Computed values

HfNb2O6 [C222] by revPBE => density of electronic states g(E) within roughly 0.2 eV on either side of the Fermi level 0.606 states/eV per atom
ZrMo2N3 [Immm] by MS2 => density of electronic states g(E) within roughly 0.2 eV on either side of the Fermi level 0.477 states/eV per atom
L12 ScIn3 by PBEsol => density of electronic states g(E) within roughly 0.2 eV on either side of the Fermi level 0.514 states/eV per atom, mean magnitude of the group velocity on the Fermi surface 5.755 10⁵ m/s
Sn3Ge2 [R-3m] by optB88-vdW => density of electronic states g(E) within roughly 0.2 eV on either side of the Fermi level 0.538 states/eV per atom
PbPdO2 [Imma] by r²SCAN (remark: doubtful) => density of electronic states g(E) within roughly 0.2 eV on either side of the Fermi level 0.025 states/eV per atom
RuCo5 [P2/m], uniaxial [010] strain of -0.5% by revPBE => density of electronic states g(E) within roughly 0.2 eV on either side of the Fermi level 1.342 states/eV per atom, spin polarization around the Fermi energy -47.19 %, max. atomic spin moment ms 1.820 Bohr magnetons
IrMnO4 [Cmmm] by PW91 (remark: not the ground state) => density of electronic states g(E) within roughly 0.2 eV on either side of the Fermi level 0.513 states/eV per atom, spin polarization around the Fermi energy 25.64 %, max. atomic spin moment ms 2.326 Bohr magnetons
NbTi3Si4 [Pmmm] by PBE => density of electronic states g(E) within roughly 0.2 eV on either side of the Fermi level 0.587 states/eV per atom
GdPtHgMg [F-43m], using the GdPtHgCd cell parameters by PBEsol => density of electronic states g(E) within roughly 0.2 eV on either side of the Fermi level 0.630 states/eV per atom, mean magnitude of the group velocity on the Fermi surface 6.511 10⁵ m/s, spin polarization around the Fermi energy -6.42 %, max. atomic spin moment ms 6.982 Bohr magnetons
In4NAs3 [Pmm2] by PBE => density of electronic states g(E) within roughly 0.2 eV on either side of the Fermi level 0.046 states/eV per atom
ZrVMn [Imma] by WC => density of electronic states g(E) within roughly 0.2 eV on either side of the Fermi level 0.839 states/eV per atom
Ti2MnOs [Fm-3m], at 3 GPa by revPBE => density of electronic states g(E) within roughly 0.2 eV on either side of the Fermi level 0.653 states/eV per atom, mean magnitude of the group velocity on the Fermi surface 4.323 10⁵ m/s, spin polarization around the Fermi energy -27.71 %, max. atomic spin moment ms 0.656 Bohr magnetons